Simulation summary

When gaseous TaCpCl4⁻ (doublet, anion of: tetrachloro(cyclopentadienyl)tantalum) is calculated with ωB97X-D3(BJ), the largest Cl-Ta-Cp angle is 111 degrees.